Computed values

compound; case; theory; remark; on-site spring constant k_min of nickel in the most compliant direction [eV/Å²]; intermediate principal value of the onsite force-constant tensor Φii of the nickel atom [eV/Å²]; on-site spring constant k_max of nickel in the direction of greatest stiffness [eV/Å²]
cubic diamond (carbon); interstitial nickel, defect charge +1, spin magnetic moment 1 μB; DFT (r2SCAN); "rough, as its electronic state depends on the k-points; rough, as an atom is too loosely held to be harmonic"; 18.7; 36.6; 59.3